Task: estimate the PBE+D3(BJ) result for the (100) surface of cristobalite-type AlPO4 (space group I-4) (10.2 Å film) (remark: doubtful: it includes the strain energy of another functional's geometry).
Answer: specific surface energy 1.17 J m-2

Q: What does WC give for the (001) surface of Mg-Ag compound Mg2Ag (space group I4/mmm) (thickness t = 20.2 Å) (remark: doubtful: it includes the strain energy of another functional's geometry)?
A: The specific surface energy is 0.76 J m-2.

Q: What does PET-OMat-S+D3(BJ) (machine-learned potential) give for the (10-10) surface of zincite (ZnO) (thickness t = 11.2 Å)?
A: The specific surface energy is 1.17 J m-2.

Task: estimate the PBE+D3(BJ) result for the wurtzite CdTe (10-10) surface (thickness t = 11.9 Å) (remark: doubtful: it includes the strain energy of another functional's geometry).
Answer: specific surface energy 0.34 J m-2

Task: estimate the MACE-MPA-0 (machine-learned potential) result for the (110) surface of stishovite (SiO2) (space group P42/mnm) (thickness t = 6.0 Å).
Answer: specific surface energy 0.76 J m-2
Experiment gives SiO2 (phase not stated) a mean surface energy of 0.2577 J/m² (powder, filler surface in air, sum of dispersion and polar components, gravimetric wetting measurement).

Q: What does GGA-PBE give for the (11-20) surface of layered LiTiO2 (space group R-3m) (8.6 Å film) (remark: doubtful: it includes the strain energy of another functional's geometry)?
A: The specific surface energy is 1.52 J m-2.

Q: What does vdW-DF-cx give for the rutile-type PdF2 (100) surface (thickness t = 9.6 Å) (remark: doubtful: it includes the strain energy of another functional's geometry)?
A: The specific surface energy is 0.67 J m-2.

Q: What does r²SCAN give for the (100) surface of tungsten hafnium oxide WHfO4 (space group Pmn21) (thickness t = 4.6 Å) (remark: doubtful: it includes the strain energy of another functional's geometry)?
A: The specific surface energy is 1.84 J m-2.

Task: estimate the PBEsol+D3(BJ) result for the (100) surface of Te5Se (space group P2) (5.8 Å film) (remark: doubtful: it includes the strain energy of another functional's geometry).
Answer: specific surface energy 0.69 J m-2

Q: What does GGA-PBEsol give for the (100) surface of PtNiGeSi (space group Pmn21) (8.7 Å film)?
A: The specific surface energy is 1.67 J m-2.

Task: estimate the MACE-MPA-0 (machine-learned potential) result for the (110) surface of Co-Fe-Al compound Co2FeAl (space group P4/mmm) (thickness t = 8.1 Å).
Answer: specific surface energy 2.18 J m-2

Task: estimate the PET-OMat-S (machine-learned potential) result for the (010) surface of GaSbP2 (space group Ima2) (9.6 Å film).
Answer: specific surface energy 0.28 J m-2